With a learned potential, Reuss's bound at 300 K, on a structure that the potential relaxed and DFT didn't, we obtain for triclinic AlBaSi5O2N7 in #1 a Reuss-averaged bulk modulus B_R at room temperature (ML potential) of 160.3 GPa.